Simulation summary

## Ga4GeSb2S in I-42m, No. 121
r²SCAN+rVV10 results
volume: 25 Å³ per atom

## SrZn2O3 in Immm, No. 71
hybrid DFT (HSE06) results
lattice thermal conductivity along a at 300 K by the Boltzmann equation in HSE06: 4.04 W/(m K)
lattice thermal conductivity along b at 300 K by the Boltzmann equation in HSE06: 4.33 W/(m K)
lattice thermal conductivity along c at 300 K by the Boltzmann equation in HSE06: 3.64 W/(m K)
free path beyond which half of the heat is carried at 300 K by the Boltzmann equation in HSE06: 12.4 nm
mean lattice thermal conductivity with one isotope of each element at 300 K by the Boltzmann equation in HSE06: 4.02 W/(m K)
share of the heat-carrying phonons' scattering that is by four-phonon collisions at 300 K by the Boltzmann equation in HSE06: 12.7 %

## NaScCl4 in Pbcn, No. 60, (111) face
DFT (r2SCAN) results
surface energy: 0.2 J/m²

## KY2CuS4 in Cmcm, No. 63
DFT (r2SCAN) results
bulk modulus: 58 GPa